First-principles data

Calculations on ZnInAsSe (space group R3m) with HSE06 yield a calculated band gap of 1.0 eV.